1. zinc-blende boron phosphide (F-43m, cubic), Cr substituting for B, neutral defect with 3 unpaired electrons: r²SCAN (remark: rough, as its electronic state depends on the k-points) on-site force constant of Cr along the softest direction 15.8 eV/Å², Cr self-force constant in the principal direction of intermediate stiffness 15.8 eV/Å², on-site spring constant k<sub>max</sub> of chromium in the direction of greatest stiffness 24.2 eV/Å²